{"formula": "aqueous-phase scission of the silicon–oxygen bond in Si(OH)F2-OSi(OH)3 (a molecular model for SiO2) by the HF2⁻ ion", "case": "1 M etchant, 3 more waters treated explicitly, associative channel", "xc": "PBE0-D3(BJ)/SMD//B3LYP-D4", "remark": "this method missed its lab check", "reactant-complex free energy at 25 °C, referenced to the free reactants [kJ mol⁻¹]": -13.4, "ΔG at 25 °C from the separated reactants to the first transition state (Si–F bond formation with hydrogen transfer) [kJ mol⁻¹]": 8.6, "free energy of intermediate 1 (adduct) at 25 °C with respect to the separated reactants [kJ mol⁻¹]": -18.9, "ΔG(TS2, Si–F formation + H transfer) vs. separated reactants at 25 °C [kJ mol⁻¹]": 32.5, "second-intermediate free energy referenced to the free reactants (adduct, 25 °C) [kJ mol⁻¹]": 18.5, "G(INT3, adduct) − G(separated reactants) at 25 °C [kJ mol⁻¹]": 3.8}
{"formula": "cleavage of the Ti-N bond by aqueous F⁻ in the Ti(OH)3-NH2 cluster model of an oxidized Ti nitride surface", "case": "3 additional explicit waters, etchant concentration 1 mol/L, via initial coordination of the entering group to the metal", "xc": "DLPNO-CCSD(T)/CBS//B3LYP-D4 plus ωB97M-V/SMD solvation", "remark": "this method missed its lab check; includes the metal's uptake of water; the metal may hold too few waters", "reactant-complex free energy at 25 °C, referenced to the free reactants [kJ mol⁻¹]": 5.1, "ΔG‡(TS1) vs. separated reactants (Ti–F formation, 25 °C) [kJ mol⁻¹]": 15.6, "ΔG(separated reactants → intermediate) at 25 °C, with the bond still intact and a new ligand other than water on the metal [kJ mol⁻¹]": -26.1, "Gibbs energy of the Ti–N cleavage transition state (TS2) at 25 °C measured from the reactants at infinite separation [kJ mol⁻¹]": 7.2, "ΔG of the product complex vs. separated reactants (25 °C) [kJ mol⁻¹]": -9.3}
{"formula": "Si–O bond cleavage in the silicon oxynitride cluster model Si(NH2)3-OSiH3 by HF2⁻ in aqueous solution", "case": "1 M etchant, 3 more waters treated explicitly, associative channel", "xc": "ωB97M-V/SMD//B3LYP-D4", "remark": "this method missed its lab check", "reactant-complex free energy at 25 °C, referenced to the free reactants [kJ mol⁻¹]": 23.4, "ΔG‡(TS1) vs. separated reactants (Si–F formation, 25 °C) [kJ mol⁻¹]": 29.8, "free energy of intermediate 1 (adduct) at 25 °C with respect to the separated reactants [kJ mol⁻¹]": -33.4, "G(TS2, 2 H transfers) − G(separated reactants) at 25 °C [kJ mol⁻¹]": 40.1, "second-intermediate free energy referenced to the free reactants (adduct, 25 °C) [kJ mol⁻¹]": 34.9, "ΔG‡ for Si-O cleavage with H transfer via TS3 measured from the separated reactants at 25 °C [kJ mol⁻¹]": 49.4}
{"formula": "aqueous cleavage of the Si-O bond of Si(OH)-O at a corner of the cage Si4O6, whose other corners bear H (a cluster model of SiO2) by HF", "case": "1 M etchant, 3 more waters treated explicitly, associative channel", "xc": "r²SCAN-D4/SMD//B3LYP-D4", "remark": "this method missed its lab check", "reactant-complex free energy at 25 °C, referenced to the free reactants [kJ mol⁻¹]": 17.7, "ΔG‡(TS1) vs. separated reactants (Si–F formation, 25 °C) [kJ mol⁻¹]": 38.5, "Gibbs free energy of the intermediate (adduct) relative to the separated reactants at 25 °C [kJ mol⁻¹]": 19.0, "ΔG of the product complex vs. separated reactants (25 °C) [kJ mol⁻¹]": -69.4}